DFT results

Compound  Space group  System  Method  Result
AlIn3P4  Pm-3m  -  PET-OMat-S (machine-learned potential)  min. optical phonon freq. at Γ (imag. as negative) -82.78 cm^-1
MgLa₂HfO₆  R3̄  lattice parameters set to MgLa₂GeO₆ values  DFT-r2SCAN  min. optical phonon freq. at Γ (imag. as negative) -62.35 cm^-1; ε∞ (isotropic average) 4.510; isotropically averaged refractive index n(λ → ∞) 2.124; birefringence (ne − no) -0.086
2H-WSe₂  P6₃/mmc  -  rev-vdW-DF2  min. optical phonon freq. at Γ (imag. as negative) 22.26 cm^-1
LaAg2Ga2  I4/mmm  -  DFT-PBEsol  min. optical phonon freq. at Γ (imag. as negative) 49.82 cm^-1